DFT results

With r²SCAN+U+rVV10, we obtain for the rubidium iron chloride Rb3FeCl5 (No. 97) (remark: the magnetic order is undecided) a largest atomic magnetic moment of 3.48 Bohr magnetons, a net magnetization of 0.00 T and a FM stabilisation energy against the most favourable competing order of 0.0 meV per magnetic atom.